Calculated properties

Formula, Space group, Case, Functional, Remark, Result
zinc-blende GaP, F-43m, "Ti on Ga's site, net spin 1 μB at charge 0 and 2 μB at charge -1", HSE06, such values missed their lab check, emission width at 0 K (electron capture at charge 0) 0.13 eV; emission width at 0 K (hole capture at charge -1) 0.13 eV
m-hafnia, -, "H interstitial next to Y substituting for Hf, total magnetic moment 0 μB for q = 0 and 1 μB for q = -1", r²SCAN, one charge is never the lowest (negative U); one charge would lose its carrier to a band; the host also self-traps holes; such values missed their lab check, emission width at 0 K (hole capture at charge -1) 0.52 eV
4H-SiC, P63mc, "C on Si's site next to P on Si's site, on the quasi-cubic site of Si and the quasi-cubic site of Si, net spin 1 μB at charge 0 and 0 μB at charge -1", HISS, one charge is never the lowest (negative U); such values missed their lab check, emission width at 0 K (hole capture at charge -1) 0.67 eV
ZnO (zinc(II) oxide), -, "missing O atom next to Ag substituting for Zn, total magnetic moment 1 μB for q = 0 and 0 μB for q = -1", HSE06, one charge is never the lowest (negative U); such values missed their lab check, emission width at 0 K (hole capture at charge -1) 0.37 eV
monoclinic zirconium dioxide, P21/c, "Zr self-interstitial, total magnetic moment 0 μB for q = +2 and 1 μB for q = +1", HSE06, a lower electronic state was found; such values missed their lab check, emission width at 0 K (electron capture at charge +2) 0.45 eV
2H-molybdenum disulphide, -, "C substituting for S, total magnetic moment 0 μB for q = 0 and 1 μB for q = -1", DD-r²SCAN, such values missed their lab check, emission width at 0 K (electron capture at charge 0) 0.18 eV; emission width at 0 K (hole capture at charge -1) 0.13 eV
ordered Hf0.5Zr0.5O2, Pc, "H interstitial next to F substituting for O, O site, CN = 1 Hf + 2 Zr, ⟨d⟩ = 2.11 Å, M = 1 μB (q = +1) and 0 μB (q = 0), metastable geometry for q = 0", r²SCAN, one charge is never the lowest (negative U); the host also self-traps holes; such values missed their lab check, emission width at 0 K (hole capture at charge 0) 0.47 eV
corundum (aluminum oxide), -, "Te substituting for O, total magnetic moment 1 μB for q = +5 and 0 μB for q = +4, metastable configuration at q = +4", DD-r²SCAN, it has rearranged away from the named sites; an unsure charge correction; such values missed their lab check, emission width at 0 K (electron capture at charge +5) 0.63 eV; emission width at 0 K (hole capture at charge +4) 0.67 eV
argutite (germania), -, "Nb substituting for Ge, total magnetic moment 0 μB for q = +1 and 1 μB for q = 0", HSE06, such values missed their lab check, emission width at 0 K (hole capture at charge 0) 0.58 eV
cubic diamond (carbon), -, "N interstitial, total magnetic moment 0 μB for q = +1 and 1 μB for q = 0", DD-r²SCAN, such values missed their lab check, emission width at 0 K (electron capture at charge +1) 0.27 eV; emission width at 0 K (hole capture at charge 0) 0.22 eV
Si (silicon), -, "substitutional Sn next to substitutional N, total magnetic moment 1 μB for q = 0 and 0 μB for q = -1", r²SCAN, such values missed their lab check, emission width at 0 K (hole capture at charge -1) 0.17 eV
monoclinic gallium(III) oxide, -, "vanadium substituting for Ga, Ga site surrounded by 6 O atoms averaging 2.00 Å away, m_tot(q = +1) = 1 μB, m_tot(q = 0) = 2 μB", HISS, such values missed their lab check, emission width at 0 K (electron capture at charge +1) 0.64 eV
cubic yttria, -, "Sb substituting for Y, Y site surrounded by 6 O atoms averaging 2.28 Å away, m_tot(q = +2) = 0 μB, m_tot(q = +1) = 1 μB", HISS, one charge is never the lowest (negative U); such values missed their lab check, emission width at 0 K (electron capture at charge +2) 0.46 eV
AlAs (aluminum arsenide), -, "Al on the As site, total magnetic moment 2 μB for q = 0 and 1 μB for q = -1", HSE06, such values missed their lab check, emission width at 0 K (electron capture at charge 0) 0.17 eV; emission width at 0 K (hole capture at charge -1) 0.18 eV
A-lanthana, -, "Sb substituting for La, total magnetic moment 1 μB for q = +1 and 0 μB for q = 0", r²SCAN, one charge is never the lowest (negative U); such values missed their lab check, emission width at 0 K (electron capture at charge +1) 0.52 eV
GaN (gallium(III) nitride), -, "missing Ga atom next to Be substituting for Ga, total magnetic moment 2 μB for q = -2 and 1 μB for q = -3", DD-r²SCAN, the pair isn't bound at some charges; such values missed their lab check, emission width at 0 K (electron capture at charge -2) 0.43 eV; emission width at 0 K (hole capture at charge -3) 0.38 eV
rutile titania, -, "Ni substituting for Ti, total magnetic moment 1 μB for q = -1 and 2 μB for q = -2", DD-r²SCAN, depends on the cell's size; such values missed their lab check, emission width at 0 K (electron capture at charge -1) 0.57 eV
wurtzite AlN, P63mc, "Ti on Al's site next to interstitial H, net spin 0 μB at charge +2 and 1 μB at charge +1, in a metastable form at charge +1", HSE06, one charge is never the lowest (negative U); the pair isn't bound at some charges; such values missed their lab check, emission width at 0 K (electron capture at charge +2) 0.60 eV; emission width at 0 K (hole capture at charge +1) 0.60 eV
zinc-blende SiGe, F-43m, "vacancy of Si next to interstitial H, an ordered alloy, net spin 1 μB at charge 0 and 2 μB at charge -1", HISS, the spin is unsure; such values missed their lab check, emission width at 0 K (electron capture at charge 0) 0.10 eV
bixbyite indium(III) oxide, -, "missing In atom next to Ga substituting for In, 6-fold O-coordinated In site (mean distance 2.19 Å) and 6-fold O-coordinated In site (mean distance 2.19 Å), total magnetic moment 3 μB for q = +2 and 2 μB for q = +1", DD-r²SCAN, the same atoms are lower as another defect; such values missed their lab check, emission width at 0 K (electron capture at charge +2) 0.49 eV
hexagonal boron nitride, -, "C substituting for B, total magnetic moment 0 μB for q = +1 and 1 μB for q = 0", DD-r²SCAN, such values missed their lab check, emission width at 0 K (electron capture at charge +1) 0.48 eV; emission width at 0 K (hole capture at charge 0) 0.75 eV
InP (indium(III) phosphide), -, "Rh substituting for In, total magnetic moment 1 μB for q = +1 and 2 μB for q = 0", r²SCAN, the spin is unsure; such values missed their lab check, emission width at 0 K (electron capture at charge +1) 0.12 eV; emission width at 0 K (hole capture at charge 0) 0.12 eV